Sc2Hf3Pt3Cu2Sn5 (C2, no. 5) by DFT (r2SCAN) → D_calc 10.30 g/cm3, energy relative to the most stable decomposition products 30 meV per atom, cohesive energy E_c 5.42 eV per atom
MgIn4Sn2Te5I4 (P3m1, no. 156) by DFT (r2SCAN) → D_calc 5.12 g/cm3, energy relative to the most stable decomposition products 14 meV per atom, cohesive energy E_c 2.73 eV per atom
NiBe3 (Immm) by DFT (r2SCAN) → D_calc 4.28 g/cm3, cohesive energy E_c 4.31 eV per atom, total DOS at the Fermi energy 0.209 per eV per atom
CaSc8In22TcS48 (R3, no. 146) by DFT (r2SCAN) → D_calc 4.31 g/cm3, energy relative to the most stable decomposition products 59 meV per atom, cohesive energy E_c 4.05 eV per atom
Tb4WGa12 (Im-3m, no. 229) by DFT (r2SCAN) → D_calc 8.60 g/cm3, energy relative to the most stable decomposition products 50 meV per atom, total DOS at the Fermi energy 0.37 per eV per atom
FeCo6Ge3 (P21/m, no. 11) by DFT (r2SCAN) → D_calc 8.89 g/cm3, energy relative to the most stable decomposition products 123 meV per atom, cohesive energy E_c 4.47 eV per atom, total DOS at the Fermi energy 0.39 per eV per atom
MgTa2O6 (magnesium ditantalate) (Pbcn, no. 60) by DFT (r2SCAN) → D_calc 7.86 g/cm3, energy relative to the most stable decomposition products -46 meV per atom, cohesive energy E_c 6.96 eV per atom
MgSc2Ga2O7 (Pm, no. 6) by DFT (r2SCAN) → D_calc 4.55 g/cm3, energy relative to the most stable decomposition products 42 meV per atom, cohesive energy E_c 5.91 eV per atom
NaTa7Sn2C6 (R3m, no. 160) by DFT (LDA) → D_calc 12.45 g/cm3, energy relative to the most stable decomposition products 38 meV per atom, total DOS at the Fermi energy 0.37 per eV per atom
RbLuO2 (R-3m, no. 166) by r2SCAN+rVV10 → D_calc 7.52 g/cm3, energy relative to the most stable decomposition products -128 meV per atom, cohesive energy E_c 5.76 eV per atom [measured: density 7.6 g/cm³]
ScTa2AlB4 (P63/mmc, no. 194) by DFT (r2SCAN) → D_calc 8.66 g/cm3, energy relative to the most stable decomposition products 52 meV per atom, cohesive energy E_c 6.83 eV per atom, total DOS at the Fermi energy 0.13 per eV per atom
W5Ge3 (P4mm, no. 99) by DFT (r2SCAN) → D_calc 15.36 g/cm3, energy relative to the most stable decomposition products 235 meV per atom, cohesive energy E_c 6.20 eV per atom, total DOS at the Fermi energy 0.79 per eV per atom
Ti8N9 (I4/mmm, no. 139) by DFT (r2SCAN) → D_calc 5.07 g/cm3, cohesive energy E_c 6.61 eV per atom, total DOS at the Fermi energy 0.272 per eV per atom
Ag2CO3 (silver(I) carbonate) (P21/m, no. 11) by DFT (r2SCAN) → D_calc 6.10 g/cm3, energy relative to the most stable decomposition products -57 meV per atom, cohesive energy E_c 4.50 eV per atom [measured: density 6.077 g/cm³ (given as specific gravity)]
GdPaO4 (I41/amd, no. 141) by DFT (r2SCAN) → D_calc 9.52 g/cm3, energy relative to the most stable decomposition products -171 meV per atom, cohesive energy E_c 7.59 eV per atom
Sm18Si4As17 (R-3m, no. 166) by DFT (r2SCAN) → D_calc 6.85 g/cm3, energy relative to the most stable decomposition products 32 meV per atom, total DOS at the Fermi energy 0.11 per eV per atom